{"compound": "GdRu2SiP", "space_group": "I4mm", "method": "DFT (r2SCAN)", "formation energy from the elements [eV atom⁻¹]": -1.08}
{"compound": "Th₄GeAsS₂", "space_group": "P2/m", "method": "r²SCAN+rVV10", "formation energy from the elements [eV atom⁻¹]": -1.68}
{"compound": "InBa₁₁As₉", "space_group": "Iba2", "method": "r²SCAN+rVV10", "formation energy from the elements [eV atom⁻¹]": -1.33}
{"compound": "Sr₈P₂N₃", "space_group": "C2/m", "method": "r²SCAN+rVV10", "formation energy from the elements [eV atom⁻¹]": -0.90}
{"compound": "K2TeS3", "space_group": "P21/c", "method": "r²SCAN+rVV10", "formation energy from the elements [eV atom⁻¹]": -0.89}
{"compound": "ScY₂Rb₃Se₆", "space_group": "C2/m", "method": "r²SCAN+rVV10", "formation energy from the elements [eV atom⁻¹]": -1.98}
{"compound": "Al₃CoW₉C₃", "space_group": "P6₃/mmc", "method": "DFT (r2SCAN)", "formation energy from the elements [eV atom⁻¹]": -0.10}
{"compound": "In₅AgSr", "space_group": "P4/mmm", "method": "DFT (r2SCAN)", "formation energy from the elements [eV atom⁻¹]": -0.25}
{"compound": "RbTlMgBr6", "space_group": "P312", "method": "r²SCAN+rVV10", "formation energy from the elements [eV atom⁻¹]": -1.26}
{"compound": "Ru₂HoSi₂", "space_group": "I4/mmm", "method": "DFT (r2SCAN)", "formation energy from the elements [eV atom⁻¹]": -0.98}
{"compound": "SnCr₃N", "space_group": "P-4m2", "method": "DFT (r2SCAN)", "formation energy from the elements [eV atom⁻¹]": -0.24}
{"compound": "Y2Co5Ga2", "space_group": "R-3m", "method": "DFT (r2SCAN)", "formation energy from the elements [eV atom⁻¹]": -0.26}
{"compound": "C₉H₆Cl₂N₂S", "space_group": "P2₁/c", "method": "r²SCAN+rVV10", "formation energy from the elements [eV atom⁻¹]": -0.02}
{"compound": "Pu₂Tl₃NaSe₆", "space_group": "C2/m", "method": "r²SCAN+rVV10", "formation energy from the elements [eV atom⁻¹]": -1.18}
{"compound": "CeLa₂Tl₃Se₆", "space_group": "C2/m", "method": "r²SCAN+rVV10", "formation energy from the elements [eV atom⁻¹]": -1.62}
{"compound": "CePtSi", "space_group": "I41md", "method": "DFT (r2SCAN)", "formation energy from the elements [eV atom⁻¹]": -1.21}
{"compound": "Ga₉ZrY₂", "space_group": "P4/mmm", "method": "DFT (r2SCAN)", "formation energy from the elements [eV atom⁻¹]": -0.52}
{"compound": "FeMnMgO₄", "space_group": "P4₁22", "method": "r²SCAN+U", "formation energy from the elements [eV atom⁻¹]": -2.22}
{"compound": "AlTi₄C₂", "space_group": "Cmcm", "method": "DFT (r2SCAN)", "formation energy from the elements [eV atom⁻¹]": -0.71}
{"compound": "AgMgSc₂", "space_group": "P4/mmm", "method": "DFT (r2SCAN)", "formation energy from the elements [eV atom⁻¹]": -0.14}
{"compound": "BaYB₂O₆", "space_group": "C2/c", "method": "DFT (r2SCAN)", "formation energy from the elements [eV atom⁻¹]": -2.94}
{"compound": "PdNi₂Mn", "space_group": "P4/mmm", "method": "DFT (r2SCAN)", "formation energy from the elements [eV atom⁻¹]": -0.21}
{"compound": "In₃Ag₅Ba₂", "space_group": "Ibam", "method": "DFT (r2SCAN)", "formation energy from the elements [eV atom⁻¹]": -0.31}
{"compound": "PdRh₅", "space_group": "Cmmm", "method": "DFT (r2SCAN)", "formation energy from the elements [eV atom⁻¹]": 0.06}